DFT results

SevenNet-0 (machine-learned potential) run on orthorhombic Al2LuYO6 (Pmma) finished: lowest optical-branch frequency at the BZ center (negative for an imaginary mode) = -125.5 cm^-1
DFT (LDA) run on Zr3N4 (I-43d) finished: lowest optical-branch frequency at the BZ center (negative for an imaginary mode) = 46.43 cm^-1
DFT-PBEsol run on hexagonal Au2La (P6/mmm) finished: lowest optical-branch frequency at the BZ center (negative for an imaginary mode) = 53.93 cm^-1
PET-MAD-S 1.6 (machine-learned potential) run on A15 V3Ir (Pm-3n) finished: lowest optical-branch frequency at the BZ center (negative for an imaginary mode) = 138.0 cm^-1
DFT-PBEsol run on TiNbCAs (R3m) finished: lowest optical-branch frequency at the BZ center (negative for an imaginary mode) = 170.9 cm^-1
PET-OMat-S (machine-learned potential) run on Co3Ni2Si10 (Immm) finished: lowest optical-branch frequency at the BZ center (negative for an imaginary mode) = 92.33 cm^-1
DFT-PBE run on rhombohedral GaAl3S6 (R3) finished: lowest optical-branch frequency at the BZ center (negative for an imaginary mode) = 108.6 cm^-1, mean high-frequency relative permittivity = 8.027, mean long-wavelength refractive index = 2.833, optical birefringence (extraordinary minus ordinary) = 0.041
MACE-MPA-0 (machine-learned potential) run on gamma-TiH (P4_2/mmc), -2.4% biaxial strain in the (001) plane finished: lowest optical-branch frequency at the BZ center (negative for an imaginary mode) = 180.1 cm^-1
DFT-PBE run on D022 TiAl3 (I4/mmm), -2.4% uniaxial strain along [110], other dimensions held finished: lowest optical-branch frequency at the BZ center (negative for an imaginary mode) = 200.3 cm^-1
MACE-MPA-0 (machine-learned potential) run on hexagonal VTa3C2 (P6_3/mmc) finished: lowest optical-branch frequency at the BZ center (negative for an imaginary mode) = 26.37 cm^-1
CHGNet 0.3.0 (machine-learned potential) run on Sr3CoIrO6 (R-3c) finished: lowest optical-branch frequency at the BZ center (negative for an imaginary mode) = 78.68 cm^-1
SevenNet-l3i5 (machine-learned potential) run on tetragonal NbGe2 (I4/mmm) finished: lowest optical-branch frequency at the BZ center (negative for an imaginary mode) = 130.9 cm^-1
SevenNet-0 (machine-learned potential) run on tetragonal Ru2CeSi2 (I4/mmm), -1% biaxial strain in the (001) plane finished: lowest optical-branch frequency at the BZ center (negative for an imaginary mode) = 82.52 cm^-1
SevenNet-l3i5 (machine-learned potential) run on trigonal WCrCN (P3m1) finished: lowest optical-branch frequency at the BZ center (negative for an imaginary mode) = 190.0 cm^-1
GFN1-xTB (tight binding) run on tetragonal SnGeSi14 (P-4m2) finished: lowest optical-branch frequency at the BZ center (negative for an imaginary mode) = 70.21 cm^-1
PET-OMAD-S (machine-learned potential) run on monoclinic NbTa2SbO10 (Pm) finished: lowest optical-branch frequency at the BZ center (negative for an imaginary mode) = -36.33 cm^-1